Relaxed structures from a DFT study of these cases:
- an O vacancy with added 2 H near the interface of amorphous Al2O3 on ZnO(11-20)
- an O vacancy near the interface of amorphous Al2O3 on ZnO(11-20)

They can include metastable forms and reference structures, such as a clean host or a free molecule. Learned potentials proposed many of the starting structures, and made any amorphous part.

A periodic cell (Al50H2O138Zn64, charge +2), relaxed in r2SCAN:
254
Lattice="11.2082 0 0 0 10.4233 0 0 0 24.4161" pbc="T T T"
Zn 7.539 2.727 0.254
O 3.923 7.184 0.518
O 9.681 1.801 0.574
O 7.549 4.658 0.639
Zn 3.817 5.183 0.617
O 7.559 10.086 0.588
Zn 9.553 10.264 0.607
O 3.791 2.115 0.837
Zn 1.868 2.643 0.779
O 1.854 4.638 0.771
O 9.444 7.325 0.848
Zn 1.987 7.947 0.805
Zn 7.614 7.989 0.844
O 2 9.851 0.786
Zn 3.744 0.108 0.949
Zn 9.288 5.301 0.993
O 6.737 2.116 2.167
Zn 6.643 5.222 2.224
Zn 6.731 0.161 2.305
Zn 10.358 2.551 2.262
O 4.735 4.668 2.271
Zn 4.822 7.822 2.264
O 4.885 9.815 2.332
O 10.393 9.804 2.337
Zn 1.045 0.001 2.35
O 1.049 1.989 2.377
Zn 4.89 2.704 2.398
O 10.414 4.547 2.377
O 1.122 7.201 2.445
O 6.674 7.216 2.354
Zn 10.482 7.849 2.436
Zn 1.044 5.249 2.499
Zn 7.631 2.637 3.84
O 3.922 1.972 3.944
O 9.489 1.975 3.929
O 7.596 4.607 3.889
O 3.917 7.21 3.91
O 7.63 9.799 3.874
Zn 2.042 2.574 3.979
O 2.043 4.553 4.012
Zn 3.891 5.233 3.957
Zn 9.47 5.18 4.012
O 9.496 7.16 3.994
Zn 2.058 7.846 4.035
Zn 7.632 7.812 3.954
O 2.043 9.816 3.975
Zn 3.918 10.411 3.962
Zn 9.495 10.421 3.964
O 6.729 1.957 5.491
Zn 10.454 2.56 5.541
Zn 6.709 5.184 5.53
Zn 4.857 7.786 5.549
Zn 6.724 10.401 5.507
O 1.118 1.945 5.608
Zn 4.861 2.583 5.562
O 10.454 4.537 5.59
O 4.838 4.562 5.56
Zn 1.111 5.169 5.633
O 1.122 7.149 5.627
O 6.716 7.159 5.572
Zn 10.46 7.776 5.587
O 4.861 9.764 5.562
O 10.453 9.757 5.565
Zn 1.109 10.392 5.597
Zn 7.683 2.543 7.102
O 7.666 4.519 7.133
O 7.676 9.728 7.104
O 3.946 1.926 7.185
O 9.547 1.906 7.185
Zn 2.074 2.544 7.216
O 2.068 4.519 7.233
Zn 9.539 5.136 7.222
Zn 3.929 5.156 7.198
O 3.942 7.134 7.183
O 9.54 7.115 7.204
Zn 2.075 7.755 7.229
Zn 7.677 7.751 7.168
O 2.062 9.736 7.205
Zn 9.541 10.349 7.203
Zn 3.925 10.371 7.17
Zn 6.731 5.14 8.728
Zn 6.734 10.333 8.689
O 6.772 1.887 8.754
Zn 4.905 2.534 8.78
Zn 10.514 2.488 8.779
O 4.865 4.514 8.838
O 10.492 4.462 8.829
O 6.738 7.114 8.803
Zn 4.872 7.746 8.794
Zn 10.525 7.722 8.781
O 4.863 9.726 8.796
O 10.487 9.702 8.826
Zn 1.135 10.349 8.815
O 1.184 1.904 8.879
Zn 1.15 5.099 8.862
O 1.176 7.08 8.863
Zn 7.787 2.52 10.283
O 7.692 4.479 10.317
O 7.748 9.659 10.266
O 9.626 1.808 10.444
O 4.016 1.894 10.42
O 9.609 7.034 10.373
O 3.967 7.101 10.443
Zn 7.749 7.674 10.37
O 2.007 9.685 10.448
Zn 3.86 10.332 10.369
Zn 2.14 2.485 10.497
O 2.082 4.48 10.504
Zn 3.943 5.121 10.452
Zn 9.575 5.057 10.453
Zn 2.079 7.713 10.467
Zn 9.623 10.229 10.5
Zn 6.738 10.368 11.701
O 4.94 9.702 11.938
O 6.812 1.903 11.986
Zn 10.71 2.345 11.966
Zn 6.807 5.094 11.957
Zn 4.934 7.672 12.049
Zn 4.87 2.526 12.069
O 10.552 4.325 12.085
O 6.859 7.073 12.105
O 1.352 1.741 12.199
O 4.904 4.533 12.183
Zn 1.204 5.075 12.172
O 1.171 7.122 12.219
Zn 10.306 7.453 12.168
Zn 1.133 10.189 12.174
O 10.372 9.566 12.268
O 8.06 4.219 13.167
O 7.824 9.327 13.245
O 2.668 9.4 13.243
O 9.264 1.546 13.426
O 3.803 1.6 13.429
Al 7.744 2.512 13.389
O 3.729 6.811 13.44
O 2.439 4.205 13.496
Al 8.037 7.455 13.513
Al 4.187 10.298 13.509
Al 2.218 7.75 13.557
Al 9.758 4.692 13.681
Al 3.999 5.062 13.7
H 6.917 9.517 13.75
Al 9.449 10.091 13.845
Al 2.219 2.357 13.852
O 0.554 2.851 14.369
O 0.084 5.519 14.396
O 5.692 9.964 14.429
O 10.993 0.183 14.621
O 6.735 2.083 14.762
O 6.758 7.099 14.806
H 6.064 7.792 14.751
Al 10.384 1.926 14.871
O 4.911 4.377 15.036
O 9.313 7.935 14.963
O 1.11 8.122 14.978
O 9.517 3.649 15.143
Al 10.917 7.052 15.142
Al 1.321 4.359 15.277
O 8.542 0.036 15.538
Al 6.789 0.429 15.48
O 2.422 0.378 15.61
O 2.523 2.954 15.748
Al 0.985 9.85 15.677
O 2.718 5.554 15.813
Al 6.089 3.269 15.926
O 4.849 7.768 16.331
O 6.981 4.821 16.432
Al 6.101 6.381 16.439
Al 3.666 4.124 16.51
O 10.245 1.811 16.651
Al 8.912 7.616 16.715
Al 3.162 1.46 16.825
Al 10.11 3.561 16.816
O 10.369 6.627 16.764
O 4.674 2.607 16.879
O 0.458 4.372 16.922
Al 3.43 6.786 17.037
Al 9.53 0.211 17.113
O 6.328 10.418 17.095
O 11.182 9.742 17.178
O 7.244 2.532 17.28
O 4.719 5.505 17.485
O 7.355 7.17 17.527
Al 5.013 9.105 17.666
O 3.883 0.016 17.814
O 1.785 6.89 17.802
Al 7.538 4.128 17.933
O 9.028 8.915 17.903
Al 0.294 5.939 18.053
O 9.265 4.365 18.172
Al 6.994 1.144 18.313
O 2.127 1.567 18.376
O 2.969 4.038 18.402
O 3.958 7.874 18.545
O 8.691 0.782 18.636
Al 11.04 9.011 18.843
Al 7.64 8.344 18.904
Al 1.429 3.067 19.024
Al 4.569 4.534 19.016
Al 2.801 0.143 19.192
O 6.323 4.14 19.225
O 10.713 7.263 19.197
Al 2.404 7.724 19.241
O 6.159 9.243 19.191
O 1.6 9.268 19.324
O 10.944 2.426 19.42
O 0.578 4.762 19.457
Al 10.049 3.959 19.805
O 6.286 1.504 19.982
Al 9.719 1.285 20.102
O 10.383 9.961 20.2
O 8.661 2.814 20.273
O 8.103 7.703 20.45
Al 5.685 10.315 20.539
Al 7 3.136 20.608
O 2.154 6.7 20.558
O 4.108 4.808 20.691
Al 9.77 6.981 20.712
O 3.888 10.334 20.662
O 1.946 3.088 20.783
Al 2.215 4.899 20.765
O 9.54 5.23 20.943
O 6.833 4.442 21.799
O 11.017 7.688 21.807
O 6.659 9.67 21.856
O 1.375 0.232 22.004
O 10.125 1.204 21.957
Al 10.88 9.962 21.965
Al 5.221 5.124 22.064
O 5.413 6.882 22.122
Al 7.071 7.8 22.123
Al 1.681 2.037 22.156
Al 1.563 7.156 22.216
O 1.773 5.313 22.422
Al 3.112 10.155 22.369
Al 8.661 4.973 22.558
O 2.898 8.322 22.57
O 3.305 1.61 22.718
O 8.506 6.843 22.727
O 8.747 3.292 23.043
Al 10.115 2.304 23.35
O 0.673 2.828 23.43
O 4.565 4.205 23.448
Al 4.559 7.955 23.424
O 10.168 9.282 23.462
O 6.129 1.607 23.598
O 10.258 5.329 23.632
Al 10.209 7.43 23.587
O 4.52 9.841 23.569
Al 6.362 10.19 23.619
Al 4.558 2.429 23.666
Al 0.796 5.105 23.831
O 6.38 8.252 23.811
O 0.836 7.018 23.964

A periodic cell (Al50H2O138Zn64, charge +4), relaxed in HSE06:
254
Lattice="11.2082 0 0 0 10.4233 0 0 0 24.4161" pbc="T T T"
Zn 7.568 2.701 0.244
O 9.649 1.79 0.541
O 3.928 7.172 0.507
Zn 3.825 5.165 0.616
O 7.555 10.062 0.601
Zn 9.543 10.251 0.589
Zn 1.851 2.632 0.745
O 7.569 4.615 0.668
O 3.778 2.099 0.812
O 1.846 4.644 0.779
O 9.444 7.324 0.837
Zn 2 7.945 0.818
O 2.004 9.843 0.771
Zn 3.748 0.093 0.929
Zn 7.606 7.972 0.867
Zn 9.298 5.296 0.969
O 6.71 2.093 2.186
Zn 10.338 2.542 2.235
Zn 6.643 5.188 2.237
Zn 6.712 0.144 2.307
O 1.026 1.984 2.346
O 4.728 4.652 2.28
Zn 4.82 7.802 2.266
O 4.868 9.794 2.326
O 10.383 9.791 2.321
Zn 1.033 10.419 2.32
Zn 4.868 2.684 2.377
O 10.394 4.543 2.386
O 1.103 7.187 2.435
O 6.669 7.188 2.371
Zn 10.461 7.837 2.442
Zn 1.026 5.233 2.503
Zn 7.604 2.627 3.84
O 3.896 1.962 3.936
O 9.461 1.964 3.904
Zn 2.019 2.566 3.934
O 7.573 4.598 3.938
O 3.897 7.196 3.917
O 7.609 9.779 3.886
Zn 3.896 10.398 3.939
Zn 9.471 10.408 3.933
O 2.023 4.546 4.025
Zn 3.877 5.217 3.954
Zn 9.447 5.17 4.012
O 9.476 7.151 4.015
Zn 2.034 7.831 4.021
Zn 7.606 7.792 3.98
O 2.023 9.799 3.956
O 6.695 1.954 5.506
Zn 4.829 2.577 5.541
Zn 10.418 2.558 5.499
Zn 4.829 7.782 5.542
Zn 6.698 10.396 5.5
O 1.077 1.936 5.559
O 10.417 4.537 5.627
O 4.81 4.557 5.583
Zn 1.077 5.164 5.62
Zn 6.682 5.178 5.566
O 1.079 7.14 5.625
O 6.69 7.156 5.629
Zn 10.417 7.768 5.613
O 10.425 9.746 5.554
O 4.836 9.759 5.553
Zn 1.078 10.381 5.553
Zn 2.032 2.565 7.122
Zn 7.644 2.559 7.092
O 7.646 9.738 7.123
Zn 3.889 10.377 7.131
O 3.896 1.937 7.191
O 9.502 1.919 7.154
O 7.625 4.536 7.221
Zn 9.496 5.145 7.236
Zn 3.898 5.158 7.198
O 3.901 7.136 7.2
Zn 2.03 7.745 7.201
Zn 7.638 7.767 7.215
O 2.035 9.72 7.18
Zn 9.506 10.362 7.155
O 2.025 4.536 7.257
O 9.496 7.119 7.275
Zn 4.877 2.58 8.741
Zn 10.436 2.561 8.722
Zn 1.077 10.343 8.739
Zn 6.712 10.38 8.687
O 1.079 1.894 8.756
O 6.726 1.935 8.765
Zn 6.726 5.168 8.817
Zn 4.883 7.756 8.753
O 4.857 9.728 8.751
O 10.45 9.674 8.796
O 10.419 4.532 8.93
O 4.855 4.55 8.866
Zn 1.093 5.114 8.863
O 1.091 7.099 8.894
O 6.741 7.137 8.933
Zn 10.427 7.703 8.863
Zn 2.161 2.369 10.246
O 9.462 1.884 10.33
Zn 7.643 2.628 10.306
Zn 2.131 7.852 10.3
O 7.685 9.691 10.276
Zn 3.953 10.386 10.317
O 4.028 1.934 10.436
O 3.914 7.104 10.409
O 2.069 9.784 10.396
Zn 9.529 10.321 10.359
O 2.079 4.42 10.458
O 7.626 4.6 10.54
Zn 3.909 5.118 10.46
Zn 7.675 7.754 10.512
Zn 9.55 5.071 10.589
O 9.539 7.074 10.644
Zn 6.843 10.415 11.833
Zn 10.498 2.101 11.9
O 4.976 9.757 11.909
O 1.235 1.9 12.028
O 6.759 1.975 12.027
Zn 4.741 7.721 12.007
Zn 4.787 2.557 12.132
Zn 1.333 3.974 12.138
Zn 6.664 5.242 12.112
Zn 10.392 7.893 12.119
O 10.504 9.876 12.082
Zn 1.265 10.347 12.104
O 10.529 4.227 12.203
O 4.794 4.562 12.242
H 1.176 6.402 12.252
O 1.226 7.362 12.286
O 6.597 7.214 12.451
O 7.961 9.487 13.152
O 2.723 9.464 13.275
O 9.264 1.663 13.438
O 3.819 1.553 13.55
Al 7.677 2.456 13.453
O 7.702 4.245 13.471
O 3.686 6.786 13.495
Al 4.283 10.272 13.475
O 2.467 4.055 13.698
Al 2.32 7.849 13.713
Al 3.962 5.033 13.812
Al 9.584 9.856 13.794
Al 10.471 4.264 13.948
Al 6.947 8.249 13.884
O 9.989 8.052 14.044
Al 2.312 2.19 14.351
O 0.483 2.89 14.436
H 7.7 4.599 14.376
O 0.325 5.596 14.419
O 5.728 9.628 14.415
O 11.053 0.183 14.577
O 6.699 1.906 14.8
Al 10.309 1.8 14.921
O 4.894 4.234 15.067
Al 11.045 7.157 15.095
O 9.479 3.63 15.227
O 1.311 8.183 15.154
O 7.399 7.342 15.348
Al 6.869 0.227 15.402
Al 1.469 4.472 15.409
O 8.636 10.345 15.491
O 2.28 0.661 15.583
Al 0.974 9.908 15.736
O 2.851 5.572 15.84
O 2.482 3.025 15.981
Al 6.088 3.141 15.975
O 6.957 4.782 16.341
O 4.925 7.72 16.356
Al 3.756 4.13 16.631
Al 6.165 6.397 16.557
O 10.228 6.743 16.569
O 10.23 1.728 16.674
Al 8.618 7.424 16.681
Al 10.135 3.479 16.895
O 0.399 4.467 16.87
O 6.303 0.009 17.032
Al 3.174 1.488 16.98
O 4.677 2.554 16.956
Al 9.476 0.083 17.135
Al 3.481 6.786 17.079
O 11.157 9.7 17.208
O 7.273 2.56 17.3
O 4.76 5.482 17.539
O 8.775 8.846 17.703
Al 5.031 9.1 17.664
O 3.799 10.36 17.746
O 1.776 6.865 17.785
Al 7.531 4.205 17.913
O 7.343 6.836 17.87
Al 0.233 5.962 18.026
O 9.268 4.389 18.15
Al 7.01 1.136 18.288
O 2.185 1.565 18.507
O 3.011 4.045 18.468
O 3.96 7.856 18.535
O 8.688 0.715 18.634
Al 7.624 8.274 18.948
Al 11.139 8.998 18.876
Al 1.447 3.092 19.102
Al 4.611 4.544 19.095
O 10.662 7.278 19.122
Al 2.84 0.094 19.241
O 6.343 4.127 19.229
Al 2.416 7.66 19.242
O 6.164 9.242 19.158
O 10.95 2.435 19.338
O 1.651 9.218 19.337
O 0.539 4.761 19.397
Al 10.058 3.972 19.784
O 6.317 1.49 19.959
Al 9.746 1.281 20.07
O 8.697 2.803 20.236
O 10.418 9.959 20.155
O 8.15 7.766 20.505
Al 5.737 10.307 20.542
Al 7.044 3.123 20.595
O 2.155 6.652 20.558
O 3.944 10.307 20.648
Al 9.782 6.992 20.709
O 1.915 3.126 20.842
O 4.154 4.795 20.756
Al 2.307 4.89 20.87
O 9.554 5.245 20.916
O 6.878 4.419 21.79
O 11.051 7.715 21.759
O 10.169 1.196 21.908
O 6.679 9.66 21.862
Al 10.901 9.945 21.938
O 1.412 0.197 21.956
Al 5.291 5.105 22.115
O 5.457 6.862 22.134
Al 7.102 7.799 22.149
Al 1.695 1.992 22.168
Al 1.581 7.175 22.216
Al 3.148 10.136 22.36
Al 8.71 4.965 22.537
O 1.832 5.348 22.485
O 2.936 8.309 22.536
O 3.336 1.585 22.682
O 8.538 6.827 22.725
O 8.797 3.291 23.006
Al 10.138 2.279 23.326
O 0.696 2.73 23.443
Al 4.582 7.939 23.421
O 10.161 9.284 23.425
O 4.605 4.179 23.466
O 6.146 1.586 23.6
O 10.292 5.333 23.622
Al 10.201 7.445 23.581
O 4.538 9.822 23.563
Al 6.375 10.175 23.626
Al 4.575 2.401 23.66
O 6.397 8.241 23.813
Al 0.818 5.195 23.87
O 0.828 7.069 23.946

A periodic cell (Al50H2O138Zn64, charge +4), relaxed in HSE06:
254
Lattice="11.2082 0 0 0 10.4233 0 0 0 24.4161" pbc="T T T"
Zn 7.57 2.699 0.235
O 9.647 1.792 0.528
O 3.926 7.173 0.506
Zn 3.825 5.167 0.612
O 7.557 10.063 0.6
Zn 9.544 10.252 0.58
Zn 1.853 2.634 0.732
O 7.573 4.612 0.66
O 3.778 2.1 0.807
O 1.849 4.646 0.766
O 9.448 7.325 0.833
Zn 2 7.946 0.807
O 2.005 9.844 0.761
Zn 3.748 0.094 0.928
Zn 7.61 7.971 0.864
Zn 9.3 5.297 0.961
O 6.709 2.091 2.175
Zn 10.339 2.543 2.22
Zn 6.645 5.186 2.225
Zn 6.711 0.142 2.306
O 1.026 1.984 2.33
O 4.73 4.652 2.274
Zn 4.822 7.801 2.264
O 4.869 9.792 2.324
O 10.385 9.792 2.311
Zn 1.034 10.42 2.309
Zn 4.869 2.684 2.369
O 10.399 4.541 2.374
O 1.109 7.188 2.429
O 6.671 7.186 2.365
Zn 10.469 7.839 2.432
Zn 1.03 5.234 2.49
Zn 7.603 2.623 3.827
O 3.896 1.959 3.925
O 9.459 1.961 3.884
Zn 2.021 2.566 3.913
O 7.577 4.594 3.924
Zn 3.881 5.218 3.948
O 3.905 7.195 3.921
O 2.026 9.798 3.945
O 7.608 9.777 3.887
Zn 3.899 10.395 3.938
Zn 9.47 10.406 3.92
O 2.029 4.545 4.011
Zn 9.45 5.168 3.996
O 9.481 7.149 4.001
Zn 2.043 7.831 4.011
Zn 7.61 7.789 3.969
O 1.072 1.933 5.529
O 6.69 1.947 5.488
Zn 4.828 2.575 5.529
Zn 10.416 2.556 5.476
Zn 6.685 5.175 5.55
Zn 4.836 7.779 5.55
O 10.425 9.743 5.541
Zn 1.078 10.38 5.539
Zn 6.697 10.389 5.502
O 10.424 4.534 5.608
O 4.813 4.556 5.581
Zn 1.082 5.164 5.606
O 1.092 7.14 5.62
O 6.697 7.151 5.617
Zn 10.43 7.765 5.59
O 4.833 9.755 5.555
O 9.492 1.911 7.123
Zn 7.634 2.547 7.075
Zn 2.028 2.567 7.086
O 7.639 9.732 7.136
Zn 3.885 10.374 7.134
Zn 9.499 10.356 7.136
O 3.888 1.935 7.171
O 2.031 4.537 7.242
O 7.632 4.524 7.199
Zn 9.501 5.139 7.213
Zn 3.903 5.159 7.196
O 3.919 7.136 7.221
Zn 2.049 7.747 7.19
Zn 7.653 7.759 7.195
O 2.029 9.72 7.167
O 9.515 7.113 7.251
O 1.065 1.893 8.705
O 6.697 1.914 8.732
Zn 4.858 2.58 8.724
Zn 10.425 2.557 8.685
Zn 1.065 10.341 8.725
Zn 6.691 10.359 8.702
Zn 6.723 5.151 8.788
Zn 4.899 7.749 8.785
Zn 10.47 7.697 8.821
O 4.836 9.72 8.761
O 10.433 9.67 8.79
O 10.436 4.525 8.903
O 4.85 4.553 8.874
Zn 1.108 5.121 8.851
O 1.141 7.107 8.902
O 6.757 7.119 8.898
Zn 2.155 2.391 10.179
O 9.411 1.866 10.272
Zn 7.587 2.581 10.29
Zn 2.227 7.851 10.292
O 7.623 9.679 10.336
Zn 9.461 10.317 10.315
Zn 3.93 10.373 10.333
O 4.011 1.928 10.409
O 2.039 9.775 10.379
O 2.096 4.446 10.453
O 7.634 4.55 10.495
Zn 9.544 5.064 10.544
Zn 3.924 5.158 10.475
O 4.019 7.137 10.509
Zn 7.691 7.725 10.469
O 9.563 7.063 10.57
Zn 10.444 2.167 11.814
O 1.145 1.921 11.88
Zn 6.723 10.344 11.918
O 6.713 1.953 12.026
Zn 10.448 7.928 11.999
O 4.881 9.735 11.956
Zn 4.737 2.572 12.112
Zn 1.347 3.949 12.122
Zn 6.673 5.157 12.062
O 10.427 9.874 12.082
Zn 1.228 10.394 12.068
O 10.51 4.218 12.173
H 1.168 6.382 12.173
O 1.197 7.341 12.243
Zn 4.906 7.733 12.164
O 4.791 4.578 12.263
O 6.867 7.108 12.405
O 7.87 9.498 13.249
O 2.588 9.507 13.266
O 3.648 1.622 13.444
O 9.231 1.619 13.412
Al 7.633 2.443 13.443
O 7.753 4.228 13.452
O 3.673 6.822 13.501
Al 4.14 10.345 13.504
O 2.43 4.111 13.711
Al 2.273 7.864 13.664
Al 9.467 10.13 13.696
Al 3.947 5.064 13.839
Al 7.821 7.814 13.76
Al 10.464 4.231 13.917
O 9.679 7.745 13.869
Al 2.26 2.22 14.385
O 0.466 2.846 14.376
H 7.694 4.558 14.365
O 0.292 5.569 14.395
O 10.986 0.172 14.551
O 5.416 9.956 14.562
O 6.733 1.945 14.83
Al 10.286 1.815 14.943
Al 10.916 7.108 15
O 1.132 8.182 15.025
O 4.892 4.242 15.073
O 9.499 3.59 15.219
Al 6.78 0.201 15.373
Al 1.475 4.526 15.404
O 7.512 7.232 15.393
O 8.607 10.389 15.481
O 2.221 0.672 15.582
Al 0.917 9.9 15.697
O 2.869 5.598 15.831
O 2.457 3.05 15.986
Al 6.091 3.136 15.994
O 6.964 4.764 16.355
O 4.977 7.708 16.366
Al 3.755 4.132 16.634
Al 6.192 6.385 16.556
O 10.245 6.75 16.551
O 10.251 1.724 16.69
Al 8.639 7.365 16.79
O 4.66 2.55 16.945
Al 10.145 3.476 16.91
O 0.397 4.484 16.856
Al 3.17 1.472 16.967
Al 9.446 0.077 17.122
Al 3.523 6.795 17.084
O 6.351 10.415 17.069
O 11.131 9.69 17.185
O 7.264 2.562 17.334
O 4.767 5.473 17.544
Al 5.057 9.119 17.635
O 8.763 8.836 17.728
O 3.804 10.362 17.732
O 1.799 6.877 17.767
Al 7.529 4.201 17.937
O 7.337 6.807 17.923
Al 0.264 5.973 18.016
O 9.272 4.403 18.145
Al 7.021 1.13 18.303
O 2.19 1.564 18.5
O 3.01 4.05 18.469
O 3.973 7.874 18.524
O 8.701 0.715 18.637
Al 11.139 9.007 18.859
Al 7.602 8.278 18.975
Al 1.457 3.088 19.097
Al 4.611 4.544 19.101
O 10.666 7.28 19.102
Al 2.851 0.093 19.229
O 6.339 4.126 19.248
Al 2.43 7.674 19.229
O 6.148 9.235 19.181
O 10.952 2.45 19.322
O 1.652 9.226 19.316
O 0.555 4.771 19.392
Al 10.064 3.984 19.78
O 6.328 1.487 19.978
Al 9.755 1.287 20.059
O 10.429 9.963 20.148
O 8.703 2.814 20.226
O 2.156 6.667 20.544
O 8.16 7.774 20.521
Al 7.049 3.12 20.608
O 3.94 10.311 20.648
Al 5.734 10.307 20.553
Al 9.791 6.999 20.694
O 1.914 3.127 20.836
O 4.144 4.804 20.757
Al 2.293 4.899 20.848
O 9.558 5.255 20.912
O 11.051 7.719 21.749
O 6.878 4.424 21.795
O 10.174 1.202 21.896
O 6.68 9.659 21.87
Al 10.902 9.947 21.93
O 1.411 0.199 21.957
Al 5.287 5.109 22.112
O 5.457 6.865 22.135
Al 1.696 1.995 22.162
Al 1.58 7.179 22.206
Al 7.102 7.8 22.159
Al 3.146 10.138 22.359
Al 8.706 4.97 22.535
O 1.821 5.353 22.466
O 2.936 8.31 22.534
O 3.336 1.588 22.679
O 8.53 6.825 22.74
O 8.796 3.291 22.99
Al 10.138 2.283 23.315
O 0.695 2.738 23.434
Al 4.581 7.942 23.42
O 10.159 9.285 23.415
O 4.604 4.18 23.463
O 6.146 1.588 23.596
O 10.291 5.331 23.615
Al 10.199 7.446 23.575
O 4.536 9.825 23.561
Al 6.373 10.176 23.628
Al 4.575 2.403 23.655
O 6.391 8.242 23.821
Al 0.817 5.194 23.857
O 0.826 7.07 23.937
